First-principles data

[HSE] NaP4N7 (C2/c), Sn on the P site (Sn(P)) (site 1 of 2), 1 in 16: lattice constant a = 12.48 Å, lattice constant b = 8.621 Å, lattice constant c = 5.176 Å, mean distance from the doped site to its 4 nearest neighbours = 1.988 Å, change in volume per atom = 2.300 %
[HSE] palladium nickel germanide (PdNiGe) (P4/nmm): density of states within about 0.4 eV of the Fermi level = 0.143 states/eV per atom
[GGA-PBEsol] KCrSeTe (R3m), neutral Te vacancy (V(Te)), 28-atom cell: net spin moment of the cell = 23 μB, largest spin moment on one atom = 3.342 μB
[HSE] magnesium cadmium zinc oxide (Mg2CdZnO4) (Pm), Ag on the Cd site (Ag(Cd)) (site 1 of 2), 1 in 4: calculated gap between filled and empty levels = 1.106 eV, net spin moment of the cell = 1 μB, largest spin moment on one atom = 0.403 μB